DFT results

Q: What does PBEsol on r2SCAN geometries give for vacancy-mediated migration of Zn in NbAl3 (I4/mmm) (substituting for Al, as a complex with a vacant Al site) (remark: not checked against measurements)?
A: The solute–vacancy binding energy (positive = attractive) is -0.07 eV.